Cl diffusion along the Cu Σ5(001) twist GB (fcc) | PBEsol (remark: the same calculation in r2SCAN missed its lab check) | migration barrier of the pair of substitutional Cl and a vacancy on Cu sites (along [310]) 0.87 eV | migration barrier of the pair of substitutional Cl and a vacancy on Cu sites (along [-130]) 0.87 eV